Calculated properties

## Al$_2$GaP$_3$ [Imm2], under biaxial strain of +1% in the (001) plane
HSE06 results
computed smallest direct gap: 2.644 eV

## K4H2ClBr [P2/m], -3% biaxial strain in the (001) plane
HSE06 results
computed smallest direct gap: 4.771 eV
energy relative to the unstrained cell: 4.540 meV/atom
mean in-plane stress, positive in tension: -0.871 GPa